DFT results

crystal & space group & system & method & remark & result \\
\hline
O-vacancy defect near the Hf$_{0.5}$Zr$_{0.5}$O$_2$(100) (orthorhombic)/SiO$_2$ (amorphous) interface & - & interface 1, 0.7 Å deep in orthorhombic Hf$_{0.5}$Zr$_{0.5}$O$_2$, 1 bonds to Hf and 1 to Zr & DFT-r2SCAN & one site in one model; the same calculation in HSE06 missed its lab check & effective correlation energy U for defect charge q = +1 0.53 eV \\
isolated neutral Ga–Ga diatomic system & - & interaction energy as a fraction of the bare internuclear repulsion, lowest state identified & scalar-relativistic r2SCAN & not checked against measurements & screening function at an interatomic distance of 2 Å -9.71e-05; screening function at an interatomic distance of 2.2 Å -0.000220 \\
Al3Sc & - & B step (close-packed, with a triangular microfacet) on the (111) surface, L12 structure, unreconstructed, one layer high, from the vicinal (332) surface with terraces 13.3 Å wide, lowest-energy edge termination in PBEsol at midway chemical potentials, whose least coordinated atom is Al with 7 neighbours, with 0.33 fewer Sc atoms per period than the crystal and its terraces would have & DFT-PBEsol & such dipoles came out smaller than the few measured ones & step-induced dipole moment μ per edge repeat (μ > 0 lowers the work function) 0.288 D \\
2H-WSe2 & P63/mmc & interstitial K & r2SCAN+rVV10 & - & r$_{min}$(K–Se), charge state q = +1 2.75 Å \\
amorphous Ta$_2$O$_5$ surface bearing 4.7 OH groups per nm² & - & reaction O-H* + HfCp(OMe)3 → O-Hf(C5H5)(OMe)2* + MeOH (HfCp(OMe)3 = (cyclopentadienyl)trimethoxohafnium), supercell area 1.27 nm², p$_{gas}$ = 10 Pa & transition-state theory on ωB97M-V//r2SCAN+rVV10 & not checked against measurements; one patch of a glass that a learned potential made; the slab has a lower form; with estimated vibrations & E$_a$,des of the gaseous product at 250 °C (Arrhenius) 1.05 eV; common logarithm of k$_{des}$ in s⁻¹ for the volatile product at 250 °C 9.5 \\
electron-impact ion-pair formation from gas-phase W(NH$_2$) giving W⁺ + NH$_2$⁻ & - & - & B2GP-PLYP-D3(BJ)//ωB97X-D3(BJ) & not checked against measurements; a ground state's spin is unsure & thermochemical threshold E$_{th}$(0 K) 10.84 eV \\
OH-terminated anatase TiO$_2$(001) (4.7 terminal OH nm⁻²) & - & surface O atom (bonded to 2 Ti, and to Ti of the adsorbate; 0.9 Å below the adsorbate-free surface's top heavy atom) beside the adsorbed product of the step O-H* + TiCl4 → O-TiCl3* + HCl, θ = 0.78 nm⁻² & r2SCAN+rVV10 & the real surface's full reconstruction is left out; the product may have lower forms & min. O-Ti bond distance 1.94 Å; longest O–Ti bond length 2.60 Å; O–Ti bond length to the adsorbate 1.81 Å \\
(110)-oriented silicon with hydrogen surface termination outside the reaction site & - & band of the bend of SiH bonded to three Si (mixed with the twist of SiH2 bonded to C and Si; 5 modes per cell) at the reacting site before the step SiH2CH3* → SiH* + CH4(g) (at two bonded surface atoms (Si-SiH2CH3 and Si-H)), slab model with a cell area of 1.3 nm² & r2SCAN+rVV10 & not checked against measurements; this method's intensities are noisy on Si and Ge, and weak ones by twofold or more & per-cell infrared absorption intensity for light polarized normal to the surface 2.5 km/mol \\
hexagonal La$_2$O$_3$ & P-3m1, no. 164 & vacant oxygen site, charge -2, spin 1, on the O site with 4 La at a mean 2.39 Å, about C3v symmetry, nucleus: La with 6 O at 2.42 to 2.81 Å, with the most spin & PBEsol on HSE06 geometries & hardly checked against measurements for such a metal; the orbital term is left out, and may be large; the isotropic part lacks core polarization & ¹³⁹La isotropic hyperfine coupling constant 191 MHz; b(¹³⁹La) (A∥ = a$_{iso}$ + 2b) 4.05 MHz \\
gaseous MoOClI⁻ & - & doublet, anion of: chloroiodooxomolybdenum & ωB97X-D3(BJ) & - & harmonic wavenumber of normal mode 1 of 6 in order of increasing frequency 72 cm⁻¹; harmonic wavenumber of normal mode 2 of 6 in order of increasing frequency 124 cm⁻¹; harmonic wavenumber of normal mode 3 of 6 in order of increasing frequency 162 cm⁻¹; harmonic wavenumber of normal mode 4 of 6 in order of increasing frequency 229 cm⁻¹; harmonic wavenumber of normal mode 5 of 6 in order of increasing frequency 360 cm⁻¹; harmonic wavenumber of normal mode 6 of 6 in order of increasing frequency 1067 cm⁻¹ \\
clean Rh(111) & - & O atom (bonded to H and C) of intact adsorbed HCOOH, θ = 1.01 nm⁻² & r2SCAN ΔSCF on r2SCAN+rVV10 geometries & not checked against measurements; at best metastable, as a reacted form is lower & O 1s CLS with the bare substrate's work function added, vs. gaseous HCOOH (O site bonded to H and C) -2.37 eV; initial-state part of the O 1s shift (relative to O bonded to H and C in gaseous HCOOH, after adding the adsorbate-free surface's work function) 1.01 eV; final-state (screening) part of the O 1s shift (relative to O bonded to H and C in gaseous HCOOH, after adding the adsorbate-free surface's work function) -3.38 eV \\
Cl_O in a-InGaZnO$_4$ (cooling rate 3 K/ps) & - & averaged over sites & HISS & a learned potential made the glass; not checked against measurements; some of its traps are shallow in r2SCAN, and may ionise in a larger cell & (1-/1+) thermodynamic transition level below the conduction band edge -0.52 eV \\